Calculations on Zn solutes at the symmetric Σ11 (113)[1-10] tilt boundary in fcc Al (solute coverage 1.08 atoms/nm²) with r²SCAN (remark: this method missed its lab check) yield a ΔE_seg of the lowest-energy segregation site vs. the most stable bulk Al site (negative = favourable) of -0.07 eV.